{"formula": "RbHg2InTe4", "sg": "I222", "case": "neutral Rb vacancy, 32-atom cell", "xc": "DD-RSH-CAM", "remark": "doubtful", "cell spin magnetic moment [Bohr magnetons]": 1}